Computed values

formula & symmetry & case & theory & remark & result & experiment \\
\hline
tetragonal Tb$_{2}$Ge$_{2}$O$_{7}$ & - & - & r2SCAN+rVV10 & - & shear elastic modulus 59 GPa; modulus of elasticity in tension 157 GPa & - \\
BaSrRu2Rh2As4 & P-4m2 & - & r²SCAN & - & bulk elastic modulus 87 GPa & - \\
(110)-oriented cubic Zr$_{3}$Pd$_{3}$Sb$_{4}$ surface & No. 220 & - & r²SCAN & on (110), C next to Zr, H to Pd and Zr & adsorption energy ΔE$_{ads}$ of CH$_{4}$ dissociated into neighboring fragments, calculated with r2SCAN 0.07 eV & - \\
monoclinic BaB$_{4}$N$_{5}$H & No. 14 & - & r²SCAN & - & magnetic moment per atom 0.00 Bohr magnetons per atom & - \\
orthorhombic La$_{2}$Lu$_{3}$YMoSb$_{2}$ & No. 25 & - & r²SCAN & - & bulk elastic modulus 58 GPa & - \\
orthorhombic CoSbSe & No. 31 & - & r2SCAN+D3 & - & E$_{f}$ -0.33 eV/atom & - \\
Mg3Ni2 & P42/mnm & (101) surface, no spin & r²SCAN & - & specific surface energy 1.05 J m⁻² & - \\
TaCuRb$_{2}$Te$_{2}$Se$_{2}$ & C2/c & - & HSE & - & calculated band gap E$_{g}$ 2.35 eV & - \\
orthorhombic Fe$_{2}$Cr$_{3}$O$_{12}$ & No. 60 & - & r2SCAN+U+rVV10 & - & ρ 3.16 g/cc & - \\
monoclinic Sn(PO$_{4}$)(OH)·H$_{2}$O & No. 14 & - & r²SCAN & - & magnetic moment per atom 0.00 Bohr magnetons per atom & - \\
triclinic AuCd$_{16}$Ge$_{8}$Si$_{8}$P$_{31}$ & No. 1 & - & r2SCANh & - & calculated E$_{g}$^SOC 1.27 eV; ρ 4.47 g/cc; E$_{compound}$ − E$_{competing}$ phases 20 meV atom⁻¹ & - \\
PbHo2Te4 & Pnma & - & r²SCAN & 4f moments left out & magnetic moment per atom 0.00 Bohr magnetons per atom & - \\
monoclinic Tl$_{7}$TcP$_{8}$O$_{16}$F$_{16}$ & No. 12 & - & r2SCAN+rVV10 & - & ρ 5.04 g/cc; E$_{compound}$ − E$_{competing}$ phases 124 meV atom⁻¹; energy of cohesion 4.52 eV/atom & - \\
orthorhombic Ag$_{2}$ZnF$_{4}$ & No. 61 & - & r²SCAN & - & weighted surface energy of the Wulff shape 0.42 J m⁻²; equilibrium crystal shape (ECS) flatness 1.01; elongation of the equilibrium crystal habit 1.15; sphericity (Wulff construction) 0.90; E$_{f}$ of a 5 nm nanoparticle -1.712 eV/atom & - \\
(110)-oriented tetragonal CsRh$_{3}$O$_{6}$ surface & No. 81 & - & r²SCAN & - & vacuum work function 3.09 eV & - \\
(0001)-oriented trigonal Pt$_{14}$Te$_{25}$ surface & No. 143 & slab: large & BEEF-vdW, on RPBE's structures & relaxed again to a c axis 9% longer than its try's & BEEF-vdW adsorption energy of OH 0.55 eV; BEEF-vdW adsorption energy of OOH 3.52 eV; E$_{ads}$(OH) − E$_{ads}$(OOH) (BEEF-vdW) -2.97 eV & - \\
monoclinic Sc$_{8}$As$_{4}$S$_{3}$ & No. 12 & - & r²SCAN & - & ρ 4.15 g/cc; E$_{compound}$ − E$_{competing}$ phases 39 meV atom⁻¹; energy of cohesion 5.18 eV/atom; density of states at the Fermi level 0.47 per eV per atom & - \\
orthorhombic Sr$_{2}$IrGa & No. 38 & - & r²SCAN & - & magnetic moment per atom 0.00 Bohr magnetons per atom & - \\
Cs3LuH6 & I4/m & - & HSE & - & calculated band gap E$_{g}$ 3.82 eV & - \\
orthorhombic SnSe & No. 62 & - & HSE & - & calculated band gap E$_{g}$ 0.99 eV & SnSe (Pnma): band gap = 0.9 eV (indirect) \\
orthorhombic Li$_{9}$Mg$_{8}$Ni$_{2}$ & No. 65 & - & r²SCAN & - & bulk elastic modulus 29 GPa & - \\
orthorhombic Y$_{5}$Ni$_{8}$Cu$_{4}$ & No. 44 & - & r²SCAN & - & average volume per atom 15.9 Å³/atom & - \\
trigonal Ni$_{18}$Co$_{5}$O$_{24}$ & No. 164 & - & r2SCAN+U & the magnetic order is undecided & max. atomic moment 2.58 Bohr magnetons; magnetization 0.03 T; magnetic energy difference ΔE = E$_{other}$ − E$_{FM}$ (lowest-energy other order) -96 meV per magnetic atom & - \\
tetragonal Nb$_{5}$Se$_{4}$ & No. 87 & - & r2SCAN+rVV10 & - & E$_{f}$ -0.82 eV/atom & - \\
cubic Ni$_{2}$TaAl & No. 225 & - & r²SCAN & - & bulk elastic modulus 211 GPa & - \\
tetragonal BeGeP$_{2}$ & No. 122 & - & r2SCANh & - & calculated smallest valence-to-conduction band separation at the same k-point 2.00 eV; calculated E$_{g}$^SOC 1.61 eV; ρ 3.43 g/cc; E$_{compound}$ − E$_{competing}$ phases -42 meV atom⁻¹ & - \\
(011)-oriented orthorhombic ScRu$_{2}$B$_{2}$ surface & No. 70 & - & r²SCAN & - & specific surface energy 2.10 J m⁻² & - \\
orthorhombic WCo$_{6}$Pt & No. 38 & - & r²SCAN & - & calculated band gap E$_{g}$ 0.00 eV & - \\
monoclinic La$_{4}$Be$_{2}$Al$_{2}$O$_{11}$ & No. 5 & - & r²SCAN & - & magnetic moment per atom 0.00 Bohr magnetons per atom & - \\
triclinic Na$_{2}$CuIn$_{3}$Hf$_{3}$S$_{12}$ & No. 2 & - & r2SCAN+rVV10 & - & bulk elastic modulus 48 GPa & - \\
mcbirneyite (Cu$_{3}$V$_{2}$O$_{8}$) & - & (1-10) slab & r2SCAN+U+rVV10 & - & specific surface energy 0.77 J m⁻² & - \\
orthorhombic TlTi$_{6}$O$_{4}$N$_{4}$ & No. 59 & - & r²SCAN & - & ρ 5.69 g/cc; E$_{compound}$ − E$_{competing}$ phases 67 meV atom⁻¹; energy of cohesion 6.35 eV/atom; density of states at the Fermi level 0.44 per eV per atom & - \\